Simulation summary

According to rev-vdW-DF2, a 5-layer stack of BN in Ab Bc Ab Ba Cb stacking (sites lettered from the bottom, anions in capitals) (remark: not checked against measurements) has a spacing between the facing atomic planes of layers 1 and 2 (from the bottom) of 3.272 Å, a spacing between the facing atomic planes of layers 2 and 3 (from the bottom) of 3.258 Å, a spacing between the facing atomic planes of layers 3 and 4 (from the bottom) of 3.275 Å and a spacing between the facing atomic planes of layers 4 and 5 (from the bottom) of 3.273 Å. According to r2SCAN+rVV10, a 5-layer stack of WSe2 in AbA BcB CaC BcB CbC stacking (sites lettered from the bottom, anions in capitals) has a spacing between the facing atomic planes of layers 1 and 2 (from the bottom) of 3.279 Å, a spacing between the facing atomic planes of layers 2 and 3 (from the bottom) of 3.271 Å, a spacing between the facing atomic planes of layers 3 and 4 (from the bottom) of 3.273 Å and a spacing between the facing atomic planes of layers 4 and 5 (from the bottom) of 3.266 Å. At the rev-vdW-DF2 level, a 3-layer stack of GaS in AbbA CaaC AccA stacking (sites lettered from the bottom, anions in capitals) (remark: not checked against measurements) shows a spacing between the facing atomic planes of layers 1 and 2 (from the bottom) of 3.122 Å and a spacing between the facing atomic planes of layers 2 and 3 (from the bottom) of 3.152 Å. According to DFT (LDA), a 6-layer stack of H-MoTe2 in AbA BcB CaC AbA BcB CaC stacking (sites lettered from the bottom, anions in capitals) (remark: not checked against measurements) has a spacing between the facing atomic planes of layers 1 and 2 (from the bottom) of 3.330 Å, a spacing between the facing atomic planes of layers 2 and 3 (from the bottom) of 3.342 Å, a spacing between the facing atomic planes of layers 3 and 4 (from the bottom) of 3.344 Å, a spacing between the facing atomic planes of layers 4 and 5 (from the bottom) of 3.341 Å and a spacing between the facing atomic planes of layers 5 and 6 (from the bottom) of 3.330 Å.